According to HSE06 (partly with r²SCAN force constants) + T-matrix and Boltzmann transport, La on the In site (La_In) in indium gallium zinc oxide in R3m (modeled as ordered, uncharged defects at 1E20/cm³) (remark: the same calculation in r2SCAN missed its lab check; the real, disordered material conducts heat much less well) has a mean inverse phonon lifetime at 0.5 THz from the defect mass difference alone of 0.00064 ns⁻¹, a mean inverse phonon lifetime at 1 THz from the defect mass difference alone of 0.011 ns⁻¹, a mean inverse phonon lifetime at 1.5 THz from the defect mass difference alone of 0.066 ns⁻¹, a mean inverse phonon lifetime at 2 THz from the defect mass difference alone of 0.26 ns⁻¹, a mean inverse phonon lifetime at 3 THz from the defect mass difference alone of 8.2 ns⁻¹ and a mean inverse phonon lifetime at 4 THz from the defect mass difference alone of 5.3 ns⁻¹.